DFT results

compound & symmetry & case & theory & remark & result \\
\hline
inverse Heusler AlCoFe$_2$(110) surface & - & 6.0 Å thin film & optB88-vdW & - & density of electronic states g(E) within roughly 0.2 eV on either side of the Fermi level 0.938 states/eV per atom; spin polarisation near the Fermi level -44.26 %; largest single-site spin moment (m$_{max}$) 2.591 Bohr magnetons \\
WPd5Cu4 & P4/mmm & (110) surface, 7.9 Å film & optB88-vdW & - & density of electronic states g(E) within roughly 0.2 eV on either side of the Fermi level 0.706 states/eV per atom \\
Heusler AlCo$_2$Ti(110) surface & - & 4.1 Å thin film & r2SCAN & doubtful & density of electronic states g(E) within roughly 0.2 eV on either side of the Fermi level 0.671 states/eV per atom; spin polarisation near the Fermi level -40.84 %; largest single-site spin moment (m$_{max}$) 1.020 Bohr magnetons \\
CoMgGe(100) surface & P4/nmm & 13.4 Å thin film & r²SCAN+rVV10 & - & density of electronic states g(E) within roughly 0.2 eV on either side of the Fermi level 0.720 states/eV per atom \\
AlZn$_3$Ca$_2$(010) surface & Cm & 8.9 Å thin film & PBEsol & - & density of electronic states g(E) within roughly 0.2 eV on either side of the Fermi level 0.634 states/eV per atom \\
Pd2CuAl3 & P4/mmm & (110) surface, 8.6 Å film & r2SCAN & - & density of electronic states g(E) within roughly 0.2 eV on either side of the Fermi level 0.302 states/eV per atom \\
Ti4RhPd & P4/mmm & - & PBEsol & - & density of electronic states g(E) within roughly 0.2 eV on either side of the Fermi level 0.680 states/eV per atom; modulus of rigidity (Hill average) 72.11 GPa; Young's modulus E in the Hill approximation 188.8 GPa; elastic modulus C$_{11}$ 251.5 GPa; elastic modulus C$_{12}$ 122.1 GPa; elastic modulus C$_{13}$ 134.1 GPa \\
AlCu$_8$ & - & (100)-oriented slab, around 8 Å thick, {110} surface in the parent cubic setting, substitutional Ni on the outermost Cu sites & r2SCAN & doubtful & density of electronic states g(E) within roughly 0.2 eV on either side of the Fermi level 0.717 states/eV per atom \\
Ag$_8$Pd(100) surface & I4/mmm & 8.6 Å thin film & PBEsol & - & density of electronic states g(E) within roughly 0.2 eV on either side of the Fermi level 0.335 states/eV per atom \\
ZnNiY$_2$(110) surface & Fm$\bar{3}$m & 7.3 Å thin film & PBEsol & - & density of electronic states g(E) within roughly 0.2 eV on either side of the Fermi level 0.909 states/eV per atom \\
Ga$_3$PdPt$_2$Mg$_3$(10$\bar{1}$0) surface & P$\bar{6}$2m & 12.0 Å thin film & HSE06 & doubtful & density of electronic states g(E) within roughly 0.2 eV on either side of the Fermi level 0.299 states/eV per atom \\
TiNb4 & C2/m & (110) surface, 13.0 Å film & optB86b-vdW & - & density of electronic states g(E) within roughly 0.2 eV on either side of the Fermi level 1.541 states/eV per atom \\